First-principles data

When the (100) face of monoclinic NiRu4Si5 (space group C2/m, No. 12) (17.6 Å film) is calculated with HSE06 (remark: doubtful: it includes the strain energy of another functional's geometry), the surface energy σ is 1.62 J/m2.
We ran HSE06 on rhombohedral MnLiCl3 (space group R-3, No. 148) and found that its largest local magnetic moment (spin contribution) is 4.575 Bohr magnetons.
When the (100) face of tetragonal InCuNi2 (space group I-4m2, No. 119) (9.3 Å film) is calculated with HSE06 (remark: doubtful: it includes the strain energy of another functional's geometry), the surface energy σ is 1.55 J/m2.
When the (110) face of tetragonal Ag2Au3 (space group I4/mmm, No. 139) (4.0 Å film) is calculated with r²SCAN+SOC (remark: doubtful), the vacuum work function is 4.99 eV.
We ran MACE-MPA-0 (machine-learned potential) on Ru substituting for Co in MnCoGe (space group P63/mmc) (1 in 12) and found that its substitution energy E_sub is 0.40 eV.
When monoclinic BiAgSrSe3 (space group P2_1/m, No. 11) is calculated with PET-MAD-S 1.6 (machine-learned potential) (remark: without LO-TO splitting), the highest phonon wavenumber at q = 0 (without LO–TO splitting) is 159 cm^-1.
We ran EAM (force field) on the (100) face of monoclinic Ag5Zr (space group C2/m, No. 12) (13.1 Å film) and found that its surface energy σ is 1.09 J/m2.
When monoclinic HgAg2GeS2Te2 (space group C2, No. 5) is calculated with MACE-MPA-0 (machine-learned potential), the formation energy per atom is -0.17 eV per atom.